First-principles data

Q: What does DFT-PBEsol give for Cu2 In1 (I4/mmm)?
A: The mean atomic volume is 14.5 Å³/atom.

Q: What does DFT-PBEsol give for Nb1 O4 Sb1 (Cmc21) ((001) plane strained biaxially by +1.6%, remaining dimensions unchanged)?
A: The E_strain is 5.482 meV per atom and the mean biaxial stress (tension positive) is 3.845 GPa.